Calculated properties

According to DD-PBE0 on HSE06 geometries, a zirconium–scandium defect pair (Zr_Hf–Sc_Hf) in orthorhombic hafnium oxide (space group Pca2_1) (charge 0, spin 1/2, about C1 symmetry, nucleus: Hf with 7 O at 2.02 to 2.25 Å, 2.25 Å from the atom with the most spin) (remark: the electron may be partly the host's own) has a net spin on the atom (in its Voronoi cell) of -0.011 electrons.

According to PBEsol on HSE06 geometries, interstitial Pt in 4H-SiC (space group P63mc) (4H polytype, charge -1, spin 1/2, about C1 symmetry, nucleus: Pt with 3 C at 2.01 to 2.30 Å and 5 Si at 2.13 to 2.60 Å, part of the defect, 2.13 Å from the atom with the most spin) has a net spin on the atom (in its Voronoi cell) of 0.006 electrons.